DFT results

WCrO6 (P4/mmm, tetragonal)
functional: PBEsol
electronic density of states near the Fermi level (within about 0.2 eV): 0.414 states/eV per atom

PdNi3 (Fm-3m, cubic)
functional: PBE
electronic density of states near the Fermi level (within about 0.2 eV): 1.535 states/eV per atom
avg. Fermi velocity vF: 2.450 10⁵ m/s
spin polarization P close to the Fermi level: -67.12 %
maximum site-projected spin moment: 0.668 μB

Hf2P (P-62m, hexagonal), (0001) biaxial strain, ε = -1.5%
functional: LDA
electronic density of states near the Fermi level (within about 0.2 eV): 0.559 states/eV per atom

Pd3Cu (I4/mmm, tetragonal)
functional: r2SCAN
electronic density of states near the Fermi level (within about 0.2 eV): 1.183 states/eV per atom
avg. Fermi velocity vF: 2.601 10⁵ m/s

GdAg3B (Pm-3m, cubic), constrained to the GdRh3B lattice
functional: revPBE
remark: doubtful
electronic density of states near the Fermi level (within about 0.2 eV): 0.352 states/eV per atom
spin polarization P close to the Fermi level: 32.11 %

NiAl2 (P-3m1, trigonal)
functional: PBEsol
electronic density of states near the Fermi level (within about 0.2 eV): 0.404 states/eV per atom
Drude plasma energy ħω_p averaged over directions: 6.295 eV
in-plane Drude plasma frequency: 6.244 eV
Drude ħω_p (c-axis component): 6.396 eV
mean ρ0 × λ over crystal directions: 9.666 10⁻¹⁶ Ω m²
basal-plane ρλ: 10.13 10⁻¹⁶ Ω m²

NbCrSi (P-62m), -0.8% uniaxial strain along [11-20]
functional: PBEsol
electronic density of states near the Fermi level (within about 0.2 eV): 0.535 states/eV per atom
strain energy per atom: 0.827 meV/atom
σ (uniaxial, tension positive): -2.312 GPa

Nb2Zr2N3 (I4/mmm, tetragonal), uniaxial strain ε = +3.6% along [110]
functional: LDA
electronic density of states near the Fermi level (within about 0.2 eV): 0.470 states/eV per atom

Nb4Ag (I4/mmm)
functional: PBEsol
electronic density of states near the Fermi level (within about 0.2 eV): 1.097 states/eV per atom

CdSnH3F3 (Pmmm, orthorhombic)
functional: PBEsol
electronic density of states near the Fermi level (within about 0.2 eV): 0.117 states/eV per atom

TaWSSe3 (P3m1, trigonal), (11-20) biaxial strain, ε = -3.6%
functional: r2SCAN+rVV10
electronic density of states near the Fermi level (within about 0.2 eV): 0.392 states/eV per atom

CuCoAl2 (Fm-3m, cubic), constrained to the IrCoAl2 lattice
functional: PBEsol
electronic density of states near the Fermi level (within about 0.2 eV): 0.544 states/eV per atom
avg. Fermi velocity vF: 5.297 10⁵ m/s
maximum site-projected spin moment: 0.000 μB